We ran PW6B95-D3(BJ)//ωB97X-D3(BJ) on the gas-phase reaction WF6 + SiH3NHSiH3 → W(N(SiH3)2)F5 + HF (second reactant: a molecular model of an imide bridge; surface modeled: silicon nitride) (remark: not checked against measurements) and found that its heat of reaction ΔH at 298 K is 36.0 kJ/mol.

When the gas-phase abstraction reaction of Cl atoms with Al(CH3)2Cl to give Al(CH2)(CH3)Cl and HCl is calculated with r²SCAN-D4//ωB97X-D3(BJ), the heat of reaction ΔH at 298 K is -31.2 kJ/mol.

We ran ωB97M-V//PBE0-D3(BJ) on the gas-phase reaction ZrCp2Me2 + H2O → ZrCp2Me(OH) + CH4 (remark: not checked against measurements) and found that its heat of reaction at 298 K (ΔH, negative if exothermic) is -155.3 kJ/mol, its reaction free energy at 298 K and 1 bar is -153 kJ/mol, its reaction free energy at 500 K and 1 bar is -151 kJ/mol and its reaction free energy at 700 K and 1 bar is -149 kJ/mol.

When the gas-phase abstraction Ru(PhEt)(chd) + OH → Ru(cyclo[C(CHCH3)CHCHCHCHCH])(chd) + H2O (PhEt: ethylbenzene, chd: 1,3-cyclohexadiene) is calculated with ωB97M-V//ωB97X-D3(BJ) (remark: this method missed its lab check on transition metals' reaction enthalpies), the heat of reaction ΔH at 298 K is -111.3 kJ/mol, the Gibbs free energy change for the reaction at 100 °C and 1 bar is -116.2 kJ/mol, the Gibbs free energy change for the reaction at 200 °C and 1 bar is -117.8 kJ/mol, the Gibbs free energy change for the reaction at 300 °C and 1 bar is -119.5 kJ/mol and the Gibbs free energy change for the reaction at 400 °C and 1 bar is -121.2 kJ/mol.